Calculated properties

Formula & Method & Eckart transmission coefficient for the highest-energy transition state at 100 °C & Eckart transmission coefficient for the highest-energy transition state at 200 °C & Eckart transmission coefficient for the highest-energy transition state at 300 °C & Eckart transmission coefficient for the highest-energy transition state at 400 °C \\
\hline
protonolysis channel of the gas-phase Ga(C2H5)3 + CH3C(O)OH reaction leading to Ga(CH3C(O)O)(C2H5)2 + C2H6 & ωB97M-V//ωB97X-D3(BJ) & 1 & 1 & 1 & 1 \\
vapor-phase ligand metathesis of VCl4 with SiH2Cl2 giving VHCl3 and SiHCl3 & ωB97M-V//ωB97X-D3(BJ) & 1 & 1 & 1 & 1 \\
gas-phase reaction Al(CH3O)2(CH3) + CH3OH → Al(CH3O)3 + CH4 & ωB97M-V//ωB97X-D3(BJ) & 1 & 1 & 1 & 1 \\
gas-phase protolysis Mo((CH3)3CN)2(N(CH3)2)2 + CH3CH(CH3)OH → Mo(CH3CH(CH3)O)((CH3)3CN)2(N(CH3)2) + HN(CH3)2 & ωB97M-V//ωB97X-D3(BJ) & 1.1 & 1.1 & 1 & 1 \\